formula & symmetry & case & theory & remark & result \\
\hline
Co$_{4}$TaZr & F$\bar{4}$3m, #216 & - & PBEsol+SOC & doubtful: the average over energy may be far from the value at the Fermi level itself, and can even change the other way & DOS within ~0.4 eV of E$_{F}$ 1.339 states/eV per atom \\
CuAuY$_{2}$Si$_{2}$ & P$\bar{6}$m2, #187 & - & SOGGA & - & DOS within ~0.4 eV of E$_{F}$ 0.458 states/eV per atom \\
Nb$_{2}$BaNaO$_{6}$ & P4/mmm, #123 & strontium dopant on a barium site, 16.7% Sr doping & HSE06 & - & DOS within ~0.4 eV of E$_{F}$ 0.145 states/eV per atom \\
ordered Ta$_{0.25}$Nb$_{0.75}$Al$_{3}$ & P2/m, #10 & gallium dopant on an aluminum site (site 1 of 6), on 1 of 24 sublattice sites & r2SCAN-L & - & DOS within ~0.4 eV of E$_{F}$ 0.169 states/eV per atom \\
Rh3Te8 & R-3 & - & TPSS & - & DOS within ~0.4 eV of E$_{F}$ 0.349 states/eV per atom \\
1T-PtSe$_{2}$ & P$\bar{3}$m1, #164 & sodium dopant on a platinum site, on 1 of 18 sublattice sites & HSE06 & - & DOS within ~0.4 eV of E$_{F}$ 0.150 states/eV per atom \\
Co4Ag5Cu3 & P3m1 & Au substituting for Ag (site 5 of 5), 5% Au & PBEsol & - & DOS within ~0.4 eV of E$_{F}$ 0.731 states/eV per atom; spin polarization near the Fermi level -52.06 %; total spin magnetic moment of the cell 26.73 μ_B; max. atomic spin moment m$_{s}$ 1.784 μ_B \\
NbAlCN & P3m1, #156 & - & N12 & - & DOS within ~0.4 eV of E$_{F}$ 0.177 states/eV per atom \\